First-principles data

Q: What does MACE-MPA-0 (machine-learned potential) give for In₅GaN₆ (space group Pmm2) (biaxial ε_∥ = +1.5%, (001) plane)?
A: The strain-induced change in total energy is 2.768 meV per atom and the mean in-plane normal stress in the tension-positive convention is 1.904 GPa.

Q: What does DFT (PBEsol) give for corundum-type Ga₂O₃ (+2.4% axial strain along [11-20] at fixed cross-section)?
A: The strain-induced change in total energy is 5.598 meV per atom and the longitudinal stress in uniaxial tension (+) or compression (−) is 8.737 GPa.

Q: What does PET-OMat-S (machine-learned potential) give for ordered Mo₀.₅W₀.₅O₃ (space group P4mm) (-3.6% axial strain along [110] at fixed cross-section)?
A: The strain-induced change in total energy is 31.18 meV per atom and the longitudinal stress in uniaxial tension (+) or compression (−) is -19.99 GPa.

Task: estimate the MACE-MPA-0 (machine-learned potential) result for La2ScInO6 (space group P21/c) (+2.4% biaxial strain in the (001) plane).
Answer: strain-induced change in total energy 11.86 meV per atom and mean in-plane normal stress in the tension-positive convention 5.499 GPa

Q: What does PET-OMAD-S (machine-learned potential) give for LiAgNb₂O₆ (space group R3) (biaxial ε_∥ = +3.6%, (0001) plane)?
A: The strain-induced change in total energy is 27.25 meV per atom and the mean in-plane normal stress in the tension-positive convention is 9.660 GPa.

Q: What does PET-OMat-S (machine-learned potential) give for Ba2ZrSnO6 (space group P4/mmm) (-1% uniaxial strain along [001])?
A: The strain-induced change in total energy is 1.143 meV per atom and the longitudinal stress in uniaxial tension (+) or compression (−) is -2.459 GPa.

Task: estimate the DFT (PBEsol) result for InGa₂PBi₂ (space group I-4m2) (biaxial ε_∥ = -1.5%, (001) plane).
Answer: strain-induced change in total energy 2.929 meV per atom and mean in-plane normal stress in the tension-positive convention -0.993 GPa

Q: What does DFT-LDA give for wurtzite CdS (space group P6₃mc) (biaxial ε_∥ = -0.8%, (0001) plane)?
A: The strain-induced change in total energy is 1.144 meV per atom and the mean in-plane normal stress in the tension-positive convention is -0.837 GPa.

Task: estimate the DFT (PBE) result for Zn2TeSe (space group P-4m2) (-0.5% biaxial strain in the (100) plane).
Answer: strain-induced change in total energy 0.412 meV per atom and mean in-plane normal stress in the tension-positive convention -0.493 GPa

Task: estimate the MACE-MPA-0 (machine-learned potential) result for Cd₂InVO₆ (space group C2/m) (+2% axial strain along [001] at fixed cross-section).
Answer: strain-induced change in total energy 4.364 meV per atom and longitudinal stress in uniaxial tension (+) or compression (−) 5.670 GPa

Task: estimate the DFT (PBE) result for wurtzite InSb (+1.6% axial strain along [1-100] at fixed cross-section).
Answer: strain-induced change in total energy 1.237 meV per atom and longitudinal stress in uniaxial tension (+) or compression (−) 1.013 GPa

Task: estimate the PET-OMat-S (machine-learned potential) result for Li₂VCrO₄ (space group C2/m) (+3% axial strain along [001] at fixed cross-section).
Answer: strain-induced change in total energy 6.906 meV per atom and longitudinal stress in uniaxial tension (+) or compression (−) 7.646 GPa

Task: estimate the rigid-ion Morse (force field) result for ilmenite-type ZnSnO₃ (biaxial ε_∥ = +0.5%, (10-10) plane).
Answer: strain-induced change in total energy 0.446 meV per atom and mean in-plane normal stress in the tension-positive convention 1.263 GPa

Task: estimate the rev-vdW-DF2 result for 3R-MoS₂ (biaxial ε_∥ = -0.75%, (0001) plane).
Answer: strain-induced change in total energy 1.796 meV per atom and mean in-plane normal stress in the tension-positive convention -2.086 GPa

Q: What does PET-OMat-S (machine-learned potential) give for Pb3HfNb2O9 (space group Cmmm) (+0.5% biaxial strain in the (001) plane)?
A: The strain-induced change in total energy is 0.743 meV per atom and the mean in-plane normal stress in the tension-positive convention is 1.656 GPa.

Q: What does SevenNet-l3i5 (machine-learned potential) give for TaWMo₂ (space group P2/m) (biaxial ε_∥ = -1%, (001) plane)?
A: The strain-induced change in total energy is 3.248 meV per atom and the mean in-plane normal stress in the tension-positive convention is -3.219 GPa.